| Formula | Space group | Functional | Remark | Energy of mixing from Ra2PdO3 and Ba2PdO3 in the Immm structure [meV/atom] |
|---|---|---|---|---|
| monoclinic Ba3RaPd2O6 | C2, No. 5 | PBEsol | doubtful: the cell and its end members may not have kept one structure | 2.144 |
| monoclinic BaRaPdO3 | C2/c, No. 15 | HSE06 | doubtful: the cell and its end members may not have kept one structure | 5.326 |